DFT results

Crystal; Space group; Case; Theory; Remark; Mean electron mass [electron masses]
Ge2N2O; Cmc21, no. 36; sheared by +3.38% between the [100] and [010] axes; r²SCAN; -; 0.32
W4Se5Te3; Cm; +2.4% uniaxial strain along [010]; r2SCAN+D3(BJ); -; 0.52
C8H14O4; P1, no. 1; P = 0.5 GPa; SOGGA11; doubtful; 7.13
CaAs2O4; I4/mmm, no. 139; -; SCAN; -; 0.27
K3SeO4F; P-43m, no. 215; -; optB88-vdW; -; 0.60
C18H16S2; P21/c, no. 14; P = 1.5 GPa; SCC-DFTB+LJ (tight binding); doubtful; 6.68
Pb3Cd2S5; R3m, no. 160; -; r2SCAN+rVV10; -; 0.27
In2Al3As3Sb2; Imm2; +1% biaxial strain in the (001) plane; r²SCAN; -; 0.08
HgPtF6; R-3; -; r2SCAN-L; -; 2.07
BaGa2GeO6; R-3, no. 148; -; PBEsol; -; 0.35
C6BrI2N3O6; C2, no. 5; -; r2SCAN+D3(BJ); doubtful; 4.26
HfSiC2; P63mc, no. 186; -; r²SCAN; -; 0.35
PbSi4O9; C2; -; r²SCAN; doubtful; 1.34
Fe2P2O7 (ferrous pyrophosphate); C2/m, no. 12; uniaxially strained by +0.5% along [010]; PBEsol; doubtful: the gap is so narrow that the bands may be inverted; 8.77
BaP2O4H4; Ccce, no. 68; uniaxially strained by +0.5% along [001]; rev-vdW-DF2; -; 0.74
CrGaB2O6; R-3, no. 148; uniaxially strained by +0.75% along [0001]; rSCAN; doubtful; 4.39
C8H16N2O8S2; P-1, no. 2; uniaxially strained by -1.5% along [001], zero transverse strain; HISS; -; 3.72
PbZn6S7; R3m, no. 160; in the CdZn6S7 lattice; r²SCAN; -; 1.08
Rb2InBiBr6; R3; -; SCAN; -; 0.41
Tl2HgSnS4; C2; on the lattice of Cs2HgSnS4; PBEsol; doubtful; 0.52
wurtz-stannite AgCd2GaS4; -; uniaxially strained by -3.6% along [001]; PBEsol; -; 0.13
Sc2S2Te; Immm, no. 71; +3% biaxial strain in (001), no Poisson relaxation; HSE06; -; 0.76
LuBiH2O2S2; Pm, no. 6; in the YLuH2O2S2 lattice; BLYP; -; 0.45
W3Se3S2Te; Cm, no. 8; -; GFN1-xTB (tight binding); doubtful: it relaxed to a cell whose proportions differ from the given one's by over 8%; 0.52
SrCaTi2O6; I-42m, no. 121; in the SrCaHf2O6 lattice; r2SCAN+rVV10; -; 0.84
ScSbLa2O6; R3; -; r²SCAN; doubtful; 4.02
NaAlAsH; P63mc; -; PBEsol; -; 0.33
Ba3MoO6; C2/m, no. 12; -; PBEsol; -; 0.80
CaHfNb2O8; I-4m2; -; r²SCAN; -; 0.84
Mg2Cd5STe6; Cm; +2% uniaxial strain along [010]; PBEsol; -; 0.10
SnBi4S7; P-3m1, no. 164; -; r2SCAN+rVV10; -; 0.25
C24H22N2O4; P-1, no. 2; -; TM; -; 2.53